First-principles data

With r2SCAN, we obtain for SrAu₂Al [Pnma] an electrons per atom (filled shells, Au 5d) of 9.7, a band centre from the Fermi level (filled shells, Au 5d) of -5.02 eV, an electrons per atom (filled shells, Al 3p) of 2.8 and a band centre from the Fermi level (filled shells, Al 3p) of -2.99 eV.

Calculations on RbSO₄F [P1̄] with r2SCAN yield an electrons per atom (filled shells, Rb 4p) of 6.0, a band centre from the valence band top (filled shells, Rb 4p) of -7.94 eV, an electrons per atom (filled shells, S 3p) of 1.3, a band centre from the valence band top (filled shells, S 3p) of -5.68 eV, an electrons per atom (filled shells, O 2p) of 4.7 and a band centre from the valence band top (filled shells, O 2p) of -2.79 eV.

With r2SCAN, we obtain for CeMo6S8 [R-3] an electrons per atom (filled shells, Ce 5d) of 1.7, an electrons per atom (filled shells, Ce 4f) of 1.2, a band centre from the Fermi level (filled shells, Ce 4f) of -0.48 eV, an electrons per atom (filled shells, Mo 4d) of 5.2, a band centre from the Fermi level (filled shells, Mo 4d) of -2.63 eV and an electrons per atom (filled shells, S 3p) of 4.5.

With r2SCAN, we obtain for AgPbSF [P4/nmm] an electrons per atom (filled shells, S 3p) of 4.9, a band centre from the valence band top (filled shells, S 3p) of -2.37 eV, an electrons per atom (filled shells, F 2p) of 5.6 and a band centre from the valence band top (filled shells, F 2p) of -4.95 eV.

Calculations on Sc₆ZnIn₅ [Cmmm] with r2SCAN yield an electrons per atom (filled shells, Sc 3d) of 1.9, a band centre from the Fermi level (filled shells, Sc 3d) of -1.43 eV, an electrons per atom (filled shells, Zn 3d) of 9.9, a band centre from the Fermi level (filled shells, Zn 3d) of -7.15 eV, an electrons per atom (filled shells, In 5s) of 1.2 and a band centre from the Fermi level (filled shells, In 5s) of -5.95 eV.

Calculations on C4H7BrINS2 [Cc] with r²SCAN+rVV10 yield an electrons per atom (filled shells, S 3p) of 4.0, a band centre from the valence band top (filled shells, S 3p) of -2.80 eV, an electrons per atom (filled shells, I 5p) of 4.8, a band centre from the valence band top (filled shells, I 5p) of -1.67 eV, an electrons per atom (filled shells, Br 4p) of 5.5 and a band centre from the valence band top (filled shells, Br 4p) of -1.09 eV.

Calculations on La₂Pd₄Zn₃Al [P4̄m2] with r2SCAN yield an electrons per atom (filled shells, Zn 3d) of 10, a band centre from the Fermi level (filled shells, Zn 3d) of -7.38 eV, an electrons per atom (filled shells, Al 3p) of 2.3 and a band centre from the Fermi level (filled shells, Al 3p) of -2.82 eV.

Calculations on HfS₂ [P6₃/mmc] with r²SCAN+rVV10 yield an electrons per atom (filled shells, Hf 5d) of 2.6, an electrons per atom (filled shells, S 3p) of 4.6 and a band centre from the valence band top (filled shells, S 3p) of -2.38 eV.